{"compound": "Rh2HfGa", "space_group": "Fm-3m", "method": "r2SCAN meta-GGA", "unscreened plasma energy of free electrons [eV]": 4.53, "lowest plasmon [eV]": 14.74, "sunlight absorbed by an opaque piece [%]": 53, "daylight through a 10 nm film [%]": 31, "mean interband ε2 from 800 to 2500 nm": 12}
{"compound": "Ag3Au4Sn2", "space_group": "P-1", "method": "r2SCAN meta-GGA", "unscreened plasma energy of free electrons [eV]": 6.11, "least unscreened plasma energy over polarisations [eV]": 5.74, "plasmonic quality −ε1/ε2 at 633 nm": 0.93, "sunlight absorbed by an opaque piece [%]": 26, "daylight through a 10 nm film [%]": 24, "width of hyperbolic range [eV]": 0.00}
{"compound": "Fe2PtCu", "space_group": "Cmmm", "method": "r2SCAN meta-GGA", "unscreened plasma energy of free electrons [eV]": 6.31, "least unscreened plasma energy over polarisations [eV]": 6.23, "plasmonic quality −ε1/ε2 at 633 nm": 0.27, "sunlight absorbed by an opaque piece [%]": 36, "daylight through a 10 nm film [%]": 23, "width of hyperbolic range [eV]": 0.00}
{"compound": "NiRuAl2", "space_group": "P4/mmm", "method": "r2SCAN meta-GGA", "unscreened plasma energy of free electrons [eV]": 4.83, "lowest plasmon [eV]": 20.93, "plasmonic quality −ε1/ε2 at 633 nm": 0.02, "sunlight absorbed by an opaque piece [%]": 46, "daylight through a 10 nm film [%]": 26, "width of hyperbolic range [eV]": 0.00}